At the rSCAN level, rock salt zinc monoxide shows a relative energy vs. the wurtzite polymorph of 118.3 meV/atom.
According to r2SCAN meta-GGA, zinc blende cadmium(II) sulfide [F4̄3m, cubic] (remark: doubtful: it includes the strain energy of another functional's geometry) has a relative energy vs. the wurtzite polymorph of 2.27 meV/atom.